Calculated properties

## baddeleyite (O2Zr), (Ta_Zr + O_i) complex, charge 0, spin 1/2, about C1 symmetry, nucleus: Zr with 8 O at 2.08 to 2.36 Å, 2.11 Å from the atom with the most spin
PBEsol on HSE06 geometries results
remark: this charge is never the stable one
C_Q(⁹¹Zr): 26.1 MHz
∫(ρ↑ − ρ↓) dV over the atom's Voronoi cell: -0.013 electrons

## ordered Hf0.5Zr0.5O2 (Pc, monoclinic), point defect Co_Hf, polar orthorhombic phase, Hf and Zr in alternate (001) planes, charge +1, spin 1, about C1 symmetry, nucleus: Zr with 7 O at 2.08 to 2.29 Å, 3.63 Å from the atom with the most spin
HSE06 results
remark: not checked against measurements; a lower, rearranged state exists; the ground state is unsure
C_Q(⁹¹Zr): 30.3 MHz
quadrupole asymmetry parameter: 0.40